Simulation summary

formula  symmetry  case  method  E_vac − E_CBM [eV]  experimental value
silver antimony sulfide (010) surface  P2/c  11.4 Å thick  GGA-PBEsol  3.91  -
δ-gallium selenide  P63mc  isolated sheet, 2 ML  HSE06@PBE  3.51  GaSe (phase not stated): electron affinity = 3.35 eV